{"formula": "La12Co5Sn", "sg": "Immm", "xc": "r²SCAN", "states at the Fermi level per eV per atom of its element (La 5d)": 0.62, "states at the Fermi level per eV per atom of its element (La 4f)": 0.061, "states at the Fermi level per eV per atom of its element (Co 3d)": 0.34, "states at the Fermi level per eV per atom of its element (Sn 5s)": 0.013, "states at the Fermi level per eV per atom of its element (Sn 5p)": 0.26}
{"formula": "Ni2CrTi3(PO4)6", "sg": "R3", "xc": "r2SCAN+U", "magnetisation [T]": 0.054}